First-principles data

We ran MACE-MPA-0 (machine-learned potential) on MnS in F-43m, no. 216 (at 2 GPa) and found that its enthalpy per atom referenced to the NiAs-type polymorph is 74.10 meV/atom.